Calculated properties

crystal; space group; functional; result
intermetallic LiCaSn; P-6m2; r²SCAN; "mean Bader charge (Li) 0.85 e; mean Bader charge (Ca) 1.33 e; mean Bader charge (Sn) -2.18 e"
intermetallic HfTiPd4; C2/m; r²SCAN; "mean Bader charge (Hf) 1.77 e; mean Bader charge (Ti) 1.53 e; mean Bader charge (Pd) -0.82 e"
strontium tin telluride (SrSn3Te4); Cmmm; r2SCAN+rVV10; "mean Bader charge (Sr) 1.44 e; mean Bader charge (Sn) 0.73 e; mean Bader charge (Te) -0.91 e"
lanthanum nickel palladium antimonide (La2Ni3PdSb4); P-4m2; r²SCAN; "mean Bader charge (La) 1.56 e; mean Bader charge (Ni) -0.39 e; mean Bader charge (Pd) -0.69 e; mean Bader charge (Sb) -0.32 e"
intermetallic TmNiGa; Pnma; r²SCAN; "mean Bader charge (Tm) 1.53 e; mean Bader charge (Ni) -1.00 e; mean Bader charge (Ga) -0.53 e"
C18H18N2O; P21; r2SCAN+rVV10; "mean Bader charge (C) 0.13 e; mean Bader charge (H) 0.07 e; mean Bader charge (O) -1.21 e; mean Bader charge (N) -1.18 e"
strontium iron iridium phosphide (SrFeIrP2); I-4m2; r²SCAN; "mean Bader charge (Sr) 1.44 e; mean Bader charge (Fe) 0.53 e; mean Bader charge (Ir) -0.64 e; mean Bader charge (P) -0.67 e"
Tl3Bi2InSe6; C2/m; r2SCAN+rVV10; "mean Bader charge (Tl) 0.55 e; mean Bader charge (Bi) 1.14 e; mean Bader charge (In) 1.23 e; mean Bader charge (Se) -0.86 e"
intermetallic Ni9IrPt2; P4/mmm; r²SCAN; "mean Bader charge (Ni) 0.22 e; mean Bader charge (Ir) -0.54 e; mean Bader charge (Pt) -0.70 e"
yttrium titanium iridium oxide (YTiIrO6); C2/c; r²SCAN; "mean Bader charge (Y) 2.34 e; mean Bader charge (Ti) 2.33 e; mean Bader charge (Ir) 2.06 e; mean Bader charge (O) -1.12 e"
rubidium tetrafluoroaurate; I4/mcm; r²SCAN; "mean Bader charge (Rb) 0.93 e; mean Bader charge (Au) 1.54 e; mean Bader charge (F) -0.62 e"
intermetallic Ca4Zn3Ga; R-3m; r²SCAN; "mean Bader charge (Ca) 1.30 e; mean Bader charge (Zn) -1.21 e; mean Bader charge (Ga) -1.56 e"
CsAgScTe3; P21/m; r2SCAN+rVV10; "mean Bader charge (Cs) 0.77 e; mean Bader charge (Ag) 0.07 e; mean Bader charge (Sc) 1.68 e; mean Bader charge (Te) -0.84 e"
NaCaB5O6(OH)6·5H2O; P-1; r2SCAN+rVV10; "mean Bader charge (Na) 0.89 e; mean Bader charge (Ca) 1.66 e; mean Bader charge (H) 0.63 e; mean Bader charge (B) 2.43 e; mean Bader charge (O) -1.46 e"
intermetallic HfCuBi; Pmma; r2SCAN+rVV10; "mean Bader charge (Hf) 1.47 e; mean Bader charge (Cu) -0.92 e; mean Bader charge (Bi) -0.55 e"
titanium tantalum boride (TiTa3B8); P6/mmm; r²SCAN; "mean Bader charge (Ti) 1.51 e; mean Bader charge (Ta) 1.53 e; mean Bader charge (B) -0.76 e"
La3WO6(BO3); P6_3; r²SCAN; "mean Bader charge (La) 2.24 e; mean Bader charge (W) 3.09 e; mean Bader charge (B) 2.39 e; mean Bader charge (O) -1.36 e"
barium triflate; C2/c; r2SCAN+rVV10; "mean Bader charge (Ba) 1.75 e; mean Bader charge (C) 1.88 e; mean Bader charge (S) 3.45 e; mean Bader charge (O) -1.41 e; mean Bader charge (F) -0.66 e"
SbO(SO4); P-1; r²SCAN; "mean Bader charge (Sb) 2.67 e; mean Bader charge (S) 4.09 e; mean Bader charge (O) -1.35 e"
silver rhenium bromide (AgReBr6); R-3; r2SCAN+rVV10; "mean Bader charge (Ag) 0.59 e; mean Bader charge (Re) 1.53 e; mean Bader charge (Br) -0.35 e"
C12H16Br2CuN4O4; P2_1/c; r2SCAN+rVV10; "mean Bader charge (N) -1.33 e; mean Bader charge (H) 0.32 e; mean Bader charge (Cu) 1.23 e; mean Bader charge (C) 0.43 e; mean Bader charge (O) -1.21 e; mean Bader charge (Br) -0.73 e"
Ag5SbS6; C2/m; r²SCAN; "mean Bader charge (Ag) 0.54 e; mean Bader charge (Sb) 1.63 e; mean Bader charge (S) -0.72 e"
LaBi5O9; Cm; r²SCAN; "mean Bader charge (La) 2.20 e; mean Bader charge (Bi) 1.85 e; mean Bader charge (O) -1.27 e"
BaRhAl4Si2; P4/mmm; r²SCAN; "mean Bader charge (Ba) 1.12 e; mean Bader charge (Rh) -4.17 e; mean Bader charge (Al) 1.67 e; mean Bader charge (Si) -1.82 e"